Relaxed structures from a DFT study of these cases:
- tricarbonyl(trimethylenemethane)ruthenium adsorbed on a full inhibitor layer of p-toluidine (bound by toluidine → C7H8N* + ½ H2; 5.6 per nm²) on bare TiN(100)
- the reaction Ru(tmm)(CO)3 → Ru(tmm)(CO)2* + CO* (Ru(tmm)(CO)3 = tricarbonyl(trimethylenemethane)ruthenium) at a full inhibitor layer of p-toluidine (bound by toluidine → C7H8N* + ½ H2; 5.6 per nm²) on bare TiN(100)
- tricarbonyl(trimethylenemethane)ruthenium adsorbed on a full inhibitor layer of p-toluidine (bound by toluidine → C7H8N* + ½ H2; 5.6 per nm²), less one molecule per cell, on bare TiN(100)
- the reaction Ru(tmm)(CO)3 → Ru(tmm)(CO)2* + CO* (Ru(tmm)(CO)3 = tricarbonyl(trimethylenemethane)ruthenium) at a full inhibitor layer of p-toluidine (bound by toluidine → C7H8N* + ½ H2; 5.6 per nm²), less one molecule per cell, on bare TiN(100)
- the reaction [C7H8N]* + Ru(tmm)(CO)3 → [C7H8N]Ru(tmm)(CO)2* + CO (Ru(tmm)(CO)3 = tricarbonyl(trimethylenemethane)ruthenium) at a full inhibitor layer of p-toluidine (bound by toluidine → C7H8N* + ½ H2; 5.6 per nm²), less one molecule per cell, on bare TiN(100)

They can include metastable forms and reference structures, such as a clean host or a free molecule. Learned potentials proposed many of the starting structures, and made any amorphous part.

A slab (C77H86N90O3RuTi80), relaxed in r2SCAN+rVV10 with the first 80 atoms held:
337
Lattice="13.3585 0 0 0 13.3585 0 0 0 32.5" pbc="T T F"
N 0 0 6
N 6.679 0 6
Ti 4.676 0.668 6
Ti 11.355 0.668 6
N 2.672 1.336 6
N 9.351 1.336 6
Ti 0.668 2.004 6
Ti 7.347 2.004 6
N 5.343 2.672 6
N 12.023 2.672 6
Ti 3.34 3.34 6
Ti 10.019 3.34 6
N 1.336 4.008 6
N 8.015 4.008 6
Ti 6.011 4.676 6
Ti 12.691 4.676 6
N 4.008 5.343 6
N 10.687 5.343 6
Ti 2.004 6.011 6
Ti 8.683 6.011 6
N 0 6.679 6
N 6.679 6.679 6
Ti 4.676 7.347 6
Ti 11.355 7.347 6
N 2.672 8.015 6
N 9.351 8.015 6
Ti 0.668 8.683 6
Ti 7.347 8.683 6
N 5.343 9.351 6
N 12.023 9.351 6
Ti 3.34 10.019 6
Ti 10.019 10.019 6
N 1.336 10.687 6
N 8.015 10.687 6
Ti 6.011 11.355 6
Ti 12.691 11.355 6
N 4.008 12.023 6
N 10.687 12.023 6
Ti 2.004 12.691 6
Ti 8.683 12.691 6
Ti 0 0 8.112
Ti 6.679 0 8.112
N 4.676 0.668 8.112
N 11.355 0.668 8.112
Ti 2.672 1.336 8.112
Ti 9.351 1.336 8.112
N 0.668 2.004 8.112
N 7.347 2.004 8.112
Ti 5.343 2.672 8.112
Ti 12.023 2.672 8.112
N 3.34 3.34 8.112
N 10.019 3.34 8.112
Ti 1.336 4.008 8.112
Ti 8.015 4.008 8.112
N 6.011 4.676 8.112
N 12.691 4.676 8.112
Ti 4.008 5.343 8.112
Ti 10.687 5.343 8.112
N 2.004 6.011 8.112
N 8.683 6.011 8.112
Ti 0 6.679 8.112
Ti 6.679 6.679 8.112
N 4.676 7.347 8.112
N 11.355 7.347 8.112
Ti 2.672 8.015 8.112
Ti 9.351 8.015 8.112
N 0.668 8.683 8.112
N 7.347 8.683 8.112
Ti 5.343 9.351 8.112
Ti 12.023 9.351 8.112
N 3.34 10.019 8.112
N 10.019 10.019 8.112
Ti 1.336 10.687 8.112
Ti 8.015 10.687 8.112
N 6.011 11.355 8.112
N 12.691 11.355 8.112
Ti 4.008 12.023 8.112
Ti 10.687 12.023 8.112
N 2.004 12.691 8.112
N 8.683 12.691 8.112
N -0.001 0 10.237
Ti 4.685 0.664 10.237
Ti 11.351 0.658 10.237
N 9.351 1.337 10.237
Ti 0.66 2.007 10.226
Ti 7.35 2.011 10.227
N 5.343 2.672 10.236
Ti 3.336 3.329 10.237
Ti 10.028 3.336 10.237
N 1.336 4.008 10.237
Ti 6.004 4.678 10.225
Ti 12.693 4.684 10.227
N 10.686 5.344 10.237
Ti 2.012 6.008 10.237
Ti 8.68 6.002 10.237
N 6.679 6.68 10.237
Ti 4.678 7.356 10.227
Ti 11.347 7.351 10.226
N 2.671 8.016 10.237
Ti 0.665 8.674 10.238
Ti 7.357 8.68 10.237
N 12.023 9.352 10.237
Ti 3.331 10.022 10.227
Ti 10.021 10.027 10.227
N 8.014 10.687 10.237
Ti 6.008 11.345 10.238
Ti 12.7 11.351 10.237
N 4.007 12.023 10.237
Ti 2.006 12.699 10.227
Ti 8.675 12.694 10.227
N 6.677 -0.001 10.255
N 2.674 1.337 10.255
N 12.02 2.671 10.255
N 8.018 4.009 10.254
N 4.005 5.342 10.255
N 0.002 6.681 10.255
N 9.349 8.014 10.255
N 5.346 9.352 10.255
N 1.333 10.686 10.256
N 10.689 12.024 10.255
Ti 9.358 1.337 12.227
Ti 5.338 2.665 12.226
Ti 1.343 4.008 12.227
Ti 10.681 5.338 12.227
Ti 6.687 6.68 12.227
Ti 2.667 8.009 12.228
Ti 12.03 9.352 12.227
Ti 8.01 10.682 12.227
Ti 4.015 12.024 12.227
Ti 13.353 13.353 12.227
N 11.348 0.649 12.347
N 4.694 0.662 12.348
N 0.656 2.01 12.297
N 7.348 2.017 12.296
N 3.332 3.32 12.346
N 10.038 3.334 12.347
N 6.001 4.681 12.293
N 12.691 4.69 12.297
N 2.022 6.005 12.346
N 8.676 5.993 12.347
N 4.677 7.361 12.297
N 11.343 7.354 12.296
N 0.661 8.665 12.348
N 7.366 8.678 12.348
N 3.327 10.026 12.298
N 10.02 10.033 12.297
N 6.005 11.337 12.347
N 12.71 11.349 12.348
N 2.005 12.704 12.298
N 8.671 12.698 12.298
Ti 4.022 5.362 12.543
Ti 6.692 0.022 12.556
Ti 2.646 1.339 12.556
Ti 12.036 2.693 12.554
Ti 7.99 4.01 12.553
Ti 13.332 6.683 12.556
Ti 9.364 8.037 12.555
Ti 5.319 9.354 12.554
Ti 1.348 10.708 12.558
Ti 10.662 12.026 12.555
N 6.955 0.055 14.497
N 2.462 1.147 14.498
N 12.301 2.72 14.494
N 7.807 3.818 14.493
N 4.296 5.379 14.483
N 13.147 6.493 14.497
N 9.63 8.065 14.496
N 5.141 9.168 14.495
N 1.611 10.738 14.499
N 10.481 11.833 14.496
H 2.498 0.157 14.739
H 10.151 1.156 14.715
H 5.006 1.927 14.713
H 13.072 2.098 14.733
H 7.844 2.828 14.732
H 2.137 3.829 14.709
H 10.351 4.59 14.703
H 5.064 4.756 14.728
H 13.184 5.502 14.732
H 7.481 6.501 14.709
H 2.346 7.246 14.666
H 10.399 7.44 14.734
H 5.179 8.178 14.735
H 12.811 9.175 14.73
H 7.686 9.94 14.715
H 2.383 10.115 14.735
H 10.518 10.842 14.734
H 4.804 11.851 14.711
H 13.02 12.608 14.724
H 7.725 12.79 14.736
C 10.079 0.595 15.645
C 6.505 0.674 15.643
C 5.498 1.65 15.644
C 2.237 1.88 15.643
C 2.062 3.271 15.641
C 11.849 3.34 15.638
C 10.842 4.315 15.635
C 7.58 4.55 15.638
C 7.404 5.94 15.639
C 3.842 6.008 15.619
C 2.837 6.984 15.601
C 12.924 7.219 15.647
C 9.182 8.683 15.643
C 8.177 9.661 15.645
C 4.916 9.9 15.64
C 4.735 11.29 15.641
C 1.164 11.354 15.648
C 10.256 12.562 15.642
C 12.745 8.609 15.657
C 0.156 12.329 15.653
H 1.621 8.315 16.741
H 12.305 0.284 16.818
C 9.899 1.282 16.836
C 5.055 2.207 16.833
H 9.753 2.352 16.807
H 4.286 2.966 16.803
C 1.883 3.964 16.829
C 10.395 4.872 16.823
H 1.741 5.034 16.796
H 9.625 5.63 16.791
C 7.224 6.629 16.829
C 2.389 7.557 16.781
H 7.082 7.699 16.8
C 7.735 10.218 16.836
H 12.428 10.361 16.83
H 6.968 10.977 16.807
C 4.554 11.978 16.832
C 13.074 12.884 16.845
H 4.405 13.047 16.802
H 2.34 0.163 16.918
C 7.041 0.308 16.888
C 2.207 1.235 16.89
H 13.163 2.228 16.912
H 7.685 2.829 16.908
C 12.384 2.976 16.885
C 7.55 3.9 16.883
H 5.144 4.899 16.907
H 13.034 5.49 16.905
C 4.37 5.651 16.871
C 12.901 6.562 16.888
H 10.494 7.562 16.913
H 5.029 8.179 16.909
C 9.718 8.314 16.888
C 4.892 9.251 16.885
C 12.572 9.291 16.853
H 2.484 10.24 16.912
H 10.365 10.84 16.91
C 1.704 10.987 16.891
C 10.229 11.912 16.887
H 7.818 12.916 16.913
C 3.909 6.224 18.04
C 2.903 7.185 18.023
C 9.895 0.634 18.072
C 6.586 0.868 18.066
C 5.575 1.825 18.071
C 2.033 1.938 18.067
C 1.878 3.321 18.068
C 11.926 3.537 18.061
C 10.911 4.49 18.062
C 7.372 4.599 18.061
C 7.215 5.982 18.066
C 12.733 7.253 18.072
C 12.575 8.636 18.086
C 9.264 8.873 18.067
C 8.255 9.831 18.072
C 4.718 9.95 18.064
C 4.554 11.332 18.069
C 1.252 11.544 18.072
C 0.239 12.499 18.08
C 10.054 12.61 18.066
H 7.037 0.559 19.004
H 2.008 1.394 19.006
H 12.376 3.233 19.001
H 7.344 4.053 18.998
H 4.353 5.927 18.985
H 12.713 6.701 19.007
H 9.715 8.562 19.004
H 4.698 9.405 19.002
H 1.707 11.236 19.009
H 10.031 12.062 19.003
H 2.035 8.828 19.1
H 12.838 0.797 19.217
H 9.029 2.242 19.202
H 4.804 3.485 19.197
H 1.03 4.948 19.186
H 10.146 6.15 19.189
H 6.363 7.602 19.189
H 11.69 10.219 19.239
H 7.48 11.487 19.2
H 3.711 12.957 19.191
C 9.696 1.39 19.35
C 5.09 2.441 19.347
C 1.682 4.085 19.342
C 10.417 5.102 19.336
C 7.012 6.738 19.343
C 2.421 7.824 19.286
C 7.77 10.445 19.35
C 4.352 12.087 19.347
C 12.382 9.383 19.37
C 13.114 13.108 19.36
H 10.64 1.789 19.733
H 4.208 1.923 19.736
H 2.631 4.467 19.732
H 9.52 4.593 19.704
H 7.959 7.119 19.739
H 1.61 7.249 19.746
H 13.322 9.807 19.738
H 6.889 9.924 19.739
H 5.3 12.458 19.75
H 12.224 12.595 19.739
H 3.228 7.894 20.018
H 9.272 0.747 20.125
H 5.861 2.402 20.121
H 1.239 3.454 20.117
H 11.173 5.045 20.12
H 6.567 6.102 20.111
H 8.541 10.405 20.123
H 3.897 11.452 20.112
H 0.521 13.051 20.137
H 11.991 8.726 20.151
O 13.046 5.959 21.693
O 4.258 5.791 21.793
O 2.052 9.875 21.946
C 3.4 6.314 22.339
C 0.561 6.411 22.279
C 2.031 8.84 22.433
Ru 1.983 7.144 23.32
C 1.915 5.669 25.005
H 0.981 5.125 25.071
H 2.817 5.079 25.107
C 3.171 7.725 25.132
C 0.759 7.785 25.084
H 4.101 7.182 25.237
H 13.158 7.288 25.153
H 0.755 8.855 25.249
H 3.221 8.793 25.297
C 1.942 7.044 25.397

A slab (C77H86N90O3RuTi80), relaxed in r2SCAN+rVV10 with the first 80 atoms held:
337
Lattice="13.3585 0 0 0 13.3585 0 0 0 32.5" pbc="T T F"
N 0 0 6
N 6.679 0 6
Ti 4.676 0.668 6
Ti 11.355 0.668 6
N 2.672 1.336 6
N 9.351 1.336 6
Ti 0.668 2.004 6
Ti 7.347 2.004 6
N 5.343 2.672 6
N 12.023 2.672 6
Ti 3.34 3.34 6
Ti 10.019 3.34 6
N 1.336 4.008 6
N 8.015 4.008 6
Ti 6.011 4.676 6
Ti 12.691 4.676 6
N 4.008 5.343 6
N 10.687 5.343 6
Ti 2.004 6.011 6
Ti 8.683 6.011 6
N 0 6.679 6
N 6.679 6.679 6
Ti 4.676 7.347 6
Ti 11.355 7.347 6
N 2.672 8.015 6
N 9.351 8.015 6
Ti 0.668 8.683 6
Ti 7.347 8.683 6
N 5.343 9.351 6
N 12.023 9.351 6
Ti 3.34 10.019 6
Ti 10.019 10.019 6
N 1.336 10.687 6
N 8.015 10.687 6
Ti 6.011 11.355 6
Ti 12.691 11.355 6
N 4.008 12.023 6
N 10.687 12.023 6
Ti 2.004 12.691 6
Ti 8.683 12.691 6
Ti 0 0 8.112
Ti 6.679 0 8.112
N 4.676 0.668 8.112
N 11.355 0.668 8.112
Ti 2.672 1.336 8.112
Ti 9.351 1.336 8.112
N 0.668 2.004 8.112
N 7.347 2.004 8.112
Ti 5.343 2.672 8.112
Ti 12.023 2.672 8.112
N 3.34 3.34 8.112
N 10.019 3.34 8.112
Ti 1.336 4.008 8.112
Ti 8.015 4.008 8.112
N 6.011 4.676 8.112
N 12.691 4.676 8.112
Ti 4.008 5.343 8.112
Ti 10.687 5.343 8.112
N 2.004 6.011 8.112
N 8.683 6.011 8.112
Ti 0 6.679 8.112
Ti 6.679 6.679 8.112
N 4.676 7.347 8.112
N 11.355 7.347 8.112
Ti 2.672 8.015 8.112
Ti 9.351 8.015 8.112
N 0.668 8.683 8.112
N 7.347 8.683 8.112
Ti 5.343 9.351 8.112
Ti 12.023 9.351 8.112
N 3.34 10.019 8.112
N 10.019 10.019 8.112
Ti 1.336 10.687 8.112
Ti 8.015 10.687 8.112
N 6.011 11.355 8.112
N 12.691 11.355 8.112
Ti 4.008 12.023 8.112
Ti 10.687 12.023 8.112
N 2.004 12.691 8.112
N 8.683 12.691 8.112
N -0.001 0 10.236
Ti 4.686 0.664 10.237
Ti 11.351 0.657 10.238
N 9.351 1.336 10.236
Ti 0.659 2.007 10.226
Ti 7.35 2.012 10.227
N 5.343 2.672 10.237
Ti 3.336 3.33 10.238
Ti 10.03 3.336 10.237
N 1.336 4.008 10.237
Ti 6.003 4.679 10.227
Ti 12.694 4.685 10.227
N 10.686 5.344 10.236
Ti 2.014 6.008 10.238
Ti 8.68 6.002 10.238
N 6.679 6.68 10.237
Ti 4.679 7.356 10.228
Ti 11.346 7.351 10.227
N 2.671 8.015 10.237
Ti 0.664 8.673 10.238
Ti 7.357 8.679 10.238
N 12.023 9.352 10.237
Ti 3.331 10.022 10.227
Ti 10.022 10.028 10.228
N 8.014 10.687 10.237
Ti 6.008 11.344 10.238
Ti 12.701 11.351 10.237
N 4.008 12.023 10.237
Ti 2.007 12.698 10.227
Ti 8.674 12.694 10.227
N 2.674 1.337 10.255
N 12.021 2.67 10.254
N 8.017 4.008 10.255
N 4.005 5.342 10.255
N 0.002 6.68 10.255
N 9.349 8.014 10.255
N 5.346 9.352 10.255
N 1.334 10.685 10.255
N 10.689 12.023 10.255
N 6.677 13.357 10.255
Ti 9.36 1.336 12.226
Ti 5.337 2.666 12.227
Ti 1.344 4.008 12.227
Ti 10.681 5.338 12.227
Ti 6.688 6.679 12.228
Ti 2.666 8.009 12.227
Ti 12.031 9.352 12.227
Ti 8.009 10.681 12.227
Ti 4.016 12.023 12.227
Ti 13.353 13.352 12.226
N 11.348 0.649 12.347
N 4.695 0.662 12.347
N 0.657 2.01 12.297
N 7.348 2.015 12.295
N 3.333 3.321 12.347
N 10.039 3.333 12.346
N 6 4.682 12.298
N 12.692 4.689 12.297
N 2.023 6.005 12.348
N 8.677 5.992 12.347
N 4.677 7.361 12.298
N 11.343 7.354 12.297
N 0.661 8.664 12.348
N 7.366 8.677 12.348
N 3.328 10.025 12.298
N 10.02 10.033 12.298
N 6.005 11.336 12.349
N 12.71 11.349 12.349
N 2.005 12.703 12.295
N 8.671 12.697 12.299
Ti 2.647 1.336 12.548
Ti 7.991 4.007 12.547
Ti 6.692 0.023 12.556
Ti 12.036 2.694 12.552
Ti 4.02 5.366 12.553
Ti 13.333 6.681 12.555
Ti 9.365 8.038 12.554
Ti 5.318 9.353 12.557
Ti 1.349 10.709 12.554
Ti 10.662 12.025 12.556
N 6.951 0.056 14.499
N 2.466 1.135 14.489
N 12.296 2.723 14.492
N 7.811 3.805 14.487
N 4.279 5.395 14.496
N 13.152 6.49 14.497
N 9.628 8.071 14.495
N 5.137 9.164 14.498
N 1.614 10.738 14.496
N 10.482 11.838 14.497
H 2.506 0.146 14.731
H 10.146 1.161 14.708
H 5 1.925 14.706
H 13.063 2.097 14.734
H 7.85 2.817 14.734
H 2.136 3.816 14.689
H 10.352 4.601 14.699
H 5.048 4.771 14.736
H 13.189 5.5 14.736
H 7.483 6.486 14.668
H 2.335 7.273 14.709
H 10.394 7.443 14.737
H 5.176 8.174 14.737
H 12.821 9.172 14.709
H 7.687 9.952 14.702
H 2.384 10.115 14.734
H 10.522 10.848 14.738
H 4.803 11.845 14.715
H 13.024 12.61 14.712
H 7.72 12.791 14.741
C 10.073 0.602 15.639
C 6.5 0.679 15.642
C 5.493 1.654 15.638
C 2.235 1.87 15.63
C 2.056 3.261 15.621
C 11.845 3.345 15.635
C 10.841 4.325 15.631
C 7.582 4.548 15.623
C 7.403 5.937 15.604
C 3.83 6.017 15.64
C 2.826 6.995 15.64
C 12.924 7.222 15.641
C 12.746 8.613 15.64
C 9.179 8.695 15.638
C 8.177 9.675 15.634
C 4.911 9.895 15.644
C 4.732 11.285 15.645
C 1.164 11.356 15.642
C 0.157 12.333 15.642
C 10.253 12.57 15.641
H 7.073 7.711 16.742
H 12.303 0.289 16.802
C 9.891 1.293 16.828
C 5.048 2.217 16.825
H 9.743 2.363 16.795
H 4.278 2.973 16.79
C 1.869 3.956 16.806
C 10.396 4.885 16.819
H 1.724 5.026 16.77
H 9.629 5.645 16.785
C 7.22 6.641 16.784
C 2.382 7.553 16.829
H 1.614 8.312 16.799
C 12.565 9.303 16.829
C 7.731 10.236 16.821
H 12.419 10.373 16.797
H 6.965 10.996 16.787
C 4.554 11.974 16.836
C 13.072 12.889 16.832
H 4.407 13.044 16.806
H 2.345 0.157 16.909
C 7.035 0.319 16.89
C 2.206 1.228 16.878
H 13.148 2.224 16.911
H 7.687 2.843 16.914
C 12.374 2.978 16.883
C 7.552 3.914 16.877
H 5.142 4.9 16.912
H 13.029 5.503 16.914
C 4.364 5.649 16.887
C 12.896 6.575 16.888
H 10.48 7.572 16.916
H 5.019 8.174 16.915
C 9.707 8.326 16.886
C 4.885 9.246 16.89
H 2.479 10.242 16.913
H 10.362 10.853 16.915
C 1.7 10.991 16.887
C 10.226 11.924 16.888
H 7.813 12.928 16.92
C 1.858 3.315 18.045
C 7.378 4.629 18.045
C 7.215 6.011 18.028
C 9.887 0.65 18.066
C 6.58 0.885 18.065
C 5.57 1.842 18.064
C 2.024 1.934 18.052
C 11.917 3.54 18.059
C 10.911 4.501 18.058
C 3.909 6.21 18.063
C 2.9 7.168 18.066
C 12.721 7.276 18.065
C 12.559 8.658 18.067
C 9.248 8.888 18.062
C 4.713 9.945 18.069
C 8.244 9.852 18.061
C 4.552 11.328 18.073
C 1.245 11.55 18.065
C 0.233 12.506 18.069
C 10.05 12.626 18.065
H 7.033 0.583 19.004
H 2 1.394 18.993
H 12.362 3.229 18.999
H 7.356 4.097 18.992
H 4.36 5.904 19.003
H 12.697 6.732 19.004
H 9.689 8.574 19.003
H 4.695 9.4 19.008
H 1.698 11.243 19.003
H 10.026 12.082 19.003
H 6.513 7.739 19.091
H 12.806 0.801 19.191
H 9.047 2.281 19.186
H 4.775 3.502 19.168
H 0.933 4.893 19.171
H 10.141 6.163 19.178
H 2.043 8.794 19.178
H 11.7 10.278 19.184
H 7.476 11.518 19.175
H 3.689 12.937 19.203
C 9.685 1.409 19.342
C 5.086 2.469 19.336
C 1.652 4.083 19.313
C 10.422 5.119 19.332
C 6.998 6.783 19.291
C 2.415 7.782 19.344
C 12.352 9.417 19.342
C 7.761 10.475 19.334
C 13.105 13.121 19.345
C 4.356 12.085 19.351
H 2.584 4.546 19.648
H 10.632 1.778 19.748
H 4.221 1.936 19.745
H 9.537 4.605 19.718
H 13.296 9.803 19.741
H 6.879 9.962 19.73
H 5.301 12.482 19.732
H 12.231 12.594 19.74
H 7.94 6.996 19.809
H 1.591 7.207 19.781
H 6.372 6.219 19.986
H 9.228 0.777 20.108
H 5.869 2.461 20.1
H 1.295 3.436 20.118
H 11.188 5.076 20.11
H 3.216 7.827 20.087
H 11.908 8.781 20.111
H 8.532 10.439 20.107
H 3.935 11.442 20.128
H 0.52 13.092 20.116
H 4.092 4.083 21.602
H 3.245 5.713 21.586
O 7.751 4.369 21.808
O 5.587 8.548 21.762
C 3.836 4.99 22.135
C 5.612 7.551 22.323
C 6.946 4.973 22.354
Ru 5.543 5.892 23.275
C 3.714 4.945 23.559
H 4.912 3.145 23.734
H 2.926 6.962 23.682
C 4.636 4.073 24.218
C 3.523 6.214 24.189
C 6.588 6.455 24.776
H 4.675 4.075 25.3
H 3.535 6.268 25.271
O 7.189 6.776 25.695
